monoclinic Ba2Mn2As2O in C2/m by DFT (r2SCAN) => enthalpy of formation -1.5 eV per atom
orthorhombic Na5Fe6Ge2As4 in Cmm2 by DFT (r2SCAN) => enthalpy of formation -0.2 eV per atom
rhombohedral Ca2CrOsO6 (calcium chromium osmium oxide) in R-3 by r²SCAN+U => enthalpy of formation -2.5 eV per atom
Sr2NdBiO6 in P21/c by DFT (r2SCAN) => enthalpy of formation -2.6 eV per atom